{"formula": "IrSnTe", "sg": "P21/c", "case": "-4.5% biaxial strain in the (001) plane, other dimensions held", "xc": "PET-OMat-S (machine-learned potential)", "lowest zone-center optical phonon frequency (negative if imaginary) [cm^-1]": 64.87}
{"formula": "Bi₂WO₆ (bismuth tungstate)", "sg": "Aea2, orthorhombic", "case": "pressure: 4 GPa", "xc": "DFT-r2SCAN", "lowest zone-center optical phonon frequency (negative if imaginary) [cm^-1]": -86.43, "⟨ε∞⟩": 5.909, "mean long-wavelength refractive index": 2.431}
{"formula": "Co₃GeAl₂", "sg": "P4/mmm, tetragonal", "xc": "DFT-r2SCAN", "lowest zone-center optical phonon frequency (negative if imaginary) [cm^-1]": 126.8}
{"formula": "rutile SnO2", "sg": "P42/mnm", "case": "+1.5% biaxial strain in the (100) plane", "xc": "PET-MAD-S 1.6 (machine-learned potential)", "lowest zone-center optical phonon frequency (negative if imaginary) [cm^-1]": 122.5}
{"formula": "Pb₂Co", "sg": "I4/mcm, tetragonal", "xc": "SevenNet-0 (machine-learned potential)", "lowest zone-center optical phonon frequency (negative if imaginary) [cm^-1]": 46.59}
{"formula": "SiNbC₂", "sg": "I4₁/amd, tetragonal", "xc": "DFT-PBEsol", "lowest zone-center optical phonon frequency (negative if imaginary) [cm^-1]": -165.9}
{"formula": "rhombohedral bismuth selenide", "sg": "R3̄m, rhombohedral", "xc": "DFT (LDA)", "lowest zone-center optical phonon frequency (negative if imaginary) [cm^-1]": 46.07}
{"formula": "LaNiSi", "sg": "I41md", "xc": "DFT-HSE06", "lowest zone-center optical phonon frequency (negative if imaginary) [cm^-1]": 63.03}
{"formula": "Al₆As₅Sb", "sg": "C222, orthorhombic", "xc": "DFT-PBEsol", "lowest zone-center optical phonon frequency (negative if imaginary) [cm^-1]": 74.79}
{"formula": "MgNaCsSe₂", "sg": "I4̄m2, tetragonal", "xc": "DFT-PBEsol", "lowest zone-center optical phonon frequency (negative if imaginary) [cm^-1]": 42.42, "⟨ε∞⟩": 4.425, "photon energy at which the absorption coefficient reaches 10 μm⁻¹ [eV]": 3.333, "reflectivity at 589 nm [%]": 17.91, "index of refraction at 589 nm": 2.468, "extinction coefficient at 589 nm": 0.004}
{"formula": "Zr₂Lu₃N₄", "sg": "P3̄m1, trigonal", "xc": "PET-OMAD-S (machine-learned potential)", "lowest zone-center optical phonon frequency (negative if imaginary) [cm^-1]": 65.65}
{"formula": "chalcopyrite silver gallium telluride", "case": "under +3.6% shear between [100] and [001]", "xc": "PBEsol+D3(BJ)", "lowest zone-center optical phonon frequency (negative if imaginary) [cm^-1]": 25.68}